Calculated properties

Compound  Space group  Case  Theory  Remark  Result
tetragonal SrTiO3  I4/mcm  W on Ti's site, charge +1, spin 1/2, about C1 symmetry, nucleus: Ti with 6 O at 1.88 to 2.02 Å, 3.92 Å from the atom with the most spin  HSE06  not checked against measurements; some of the distortion may be the host's own  ⁴⁷Ti QCC -2.88 MHz; quadrupole asymmetry parameter 0.41
anatase (TiO2)  -  complex formed by substitutional nitrogen on the oxygen site and substitutional nitrogen on the oxygen site, charge -1, spin 1/2, about C1 symmetry, nucleus: Ti with 2 N at 1.87 to 1.96 Å and 4 O at 1.96 to 2.04 Å, 1.96 Å from the atom with the most spin  r2SCAN on HSE06 geometries  this charge is never the stable one  ⁴⁷Ti QCC 24.9 MHz; net unpaired spin inside the atomic Voronoi polyhedron -0.046 electrons
hafnon (HfSiO4)  -  complex formed by substitutional titanium on the hafnium site and substitutional aluminum on the silicon site, charge +2, spin 3/2, about C1 symmetry, nucleus: Ti with 7 O at 1.93 to 2.30 Å, part of the defect, 4.64 Å from the atom with the most spin  HSE06  not checked against measurements; the sign means little, as η is near 1  ⁴⁷Ti QCC -35.2 MHz; quadrupole asymmetry parameter 0.93
4H-SiC  -  complex formed by substitutional titanium on the silicon site and substitutional beryllium on the silicon site, 4H polytype, charge -1, spin 1/2, on the hexagonal site of Si and the quasi-cubic site of Si, about C1 symmetry, nucleus: Ti with 4 C at 1.95 to 2.06 Å, part of the defect, 4.42 Å from the atom with the most spin  DD-PBE0 on HSE06 geometries  not checked against measurements  ⁴⁷Ti QCC 22.3 MHz
beta-Ga2O3  C2/m  complex formed by substitutional titanium on the gallium site and substitutional lithium on the gallium site, charge 0, spin 1/2, on the Ga site with 4 O at a mean 1.84 Å and the Ga site with 6 O at a mean 2.00 Å, about C1 symmetry, nucleus: Ti with 6 O at 1.75 to 2.21 Å, part of the defect, 4.52 Å from the atom with the most spin  DD-PBE0 on HSE06 geometries  not checked against measurements  ⁴⁷Ti QCC -36.1 MHz